DFT results

1. cristobalite-like GeSe2 in I-42d, Er on Ge's site, with the pure elements as reservoirs: r²SCAN+rVV10 with HSE06 band edges (remark: not converged with the cell's size; the guest's 4f shell is frozen; not checked against measurements) formation energy (EF = Eg/2) -2.80 eV, lowest-formation-energy charge state at midgap -1 e
2. monoclinic Ga2O3, magnesium–carbon complex (MgGa–CO), charge 0, spin 1/2, on the O site with 3 Ga at a mean 1.91 Å and the Ga site with 6 O at a mean 2.00 Å, about C1 symmetry, nucleus: O with 1 C at 1.42 Å and 2 Ga at 1.91 to 2.17 Å, 1.42 Å from the atom with the most spin: r²SCAN on HSE06 geometries ¹⁷O quadrupole coupling constant -7.52 MHz, atomic spin population (Voronoi partitioning) 0.126 electrons
3. amorphous Ga-Zn mixed oxide with a molar Ga-to-Zn ratio of 2:1, O atom (bonded to 2 Ga and 1 Zn; 3.88 Å from the defect) at an O vacancy with one H 3.6 Å away (charge -1; as H on metal; the missing O was bonded to 2 Ga and 1 Zn; the metals nearest to the vacant site are Ga at 1.5 Å, Ga at 1.6 Å, Zn at 2.1 Å, Ga at 3.2 Å and Ga at 3.2 Å): HSE06 on r²SCAN geometries (remark: such values missed their lab check; a learned potential made the glass; metals trap two of the electrons; includes a lasting rearrangement of the glass) ¹⁷O quadrupolar coupling constant C_Q 5.73 MHz
4. cation-deficient rocksalt ZnO with 12.5% Sc and 6.25% compensating vacancies on the cation sublattice, fully relaxed, single Zn39Sc6O48 SQS: HSE06 on r²SCAN+rVV10 geometries (remark: this method missed its lab check) calculated band-gap energy (counting any defect levels) 3.3 eV